First-principles data

At the PBEsol level, PbCGe2Si6 (Cm) shows a mixing enthalpy with respect to Imm2 CGeSi$_{3}$ and Imm2 PbGeSi$_{3}$ of 62.71 meV atom⁻¹.